DFT results

r2SCAN meta-GGA run on Ca2Ge (No. 225), H at an interstitial site finished: relaxation volume of one H interstitial = -1.3 Å^3, change in total magnetic moment of the cell on adding one H atom = 0.00 Bohr magnetons
r2SCAN meta-GGA run on ReAlGe (No. 129), H at an interstitial site finished: relaxation volume of one H interstitial = 2.9 Å^3, change in total magnetic moment of the cell on adding one H atom = 0.00 Bohr magnetons
r2SCAN meta-GGA run on Sc3InN4 (Pm-3m), interstitial H finished: relaxation volume of one H interstitial = 3.8 Å^3, change in total magnetic moment of the cell on adding one H atom = 0.00 Bohr magnetons
r2SCAN meta-GGA run on BaGd2O4 (Pnma), interstitial H finished: relaxation volume of one H interstitial = 4.9 Å^3, change in total magnetic moment of the cell on adding one H atom = 0.05 Bohr magnetons